Calculated properties

When chromium at the silicon position in zinc blende SiGe (an ordered alloy, charge 0, spin 1, about Td symmetry, nucleus: Ge with 3 Si at 2.39 Å and 1 Cr at 2.48 Å, 2.48 Å from the atom with the most spin, mean of 4 alike) is calculated with PBEsol on HSE06 geometries (remark: may be spin-contaminated; the isotropic part lacks core polarization), the isotropic ⁷³Ge hyperfine coupling a is 23.0 MHz and the axial ⁷³Ge hyperfine coupling b (A∥ = a + 2b) is 2.75 MHz.
When a nitrogen substitutional adjacent to an interstitial oxygen atom in diamond-cubic Ge (at the measured lattice, charge 0, spin 1/2, about C1 symmetry, nucleus: Ge with 4 Ge at 2.45 Å, 6.17 Å from the atom with the most spin) is calculated with HSE06 (remark: the isotropic part lacks core polarization), the isotropic ⁷³Ge hyperfine coupling a is -10.2 MHz and the axial ⁷³Ge hyperfine coupling b (A∥ = a + 2b) is -1.04 MHz.
When silicon at the germanium position adjacent to an oxygen monovacancy in tetragonal GeO2 (charge +1, spin 1/2, about C2v symmetry, nucleus: Ge with 6 O at 1.87 to 1.91 Å, 3.42 Å from the atom with the most spin, mean of 4 alike) is calculated with PBEsol on HSE06 geometries (remark: this charge is never the stable one; the isotropic part lacks core polarization), the isotropic ⁷³Ge hyperfine coupling a is -15.8 MHz and the axial ⁷³Ge hyperfine coupling b (A∥ = a + 2b) is -0.28 MHz.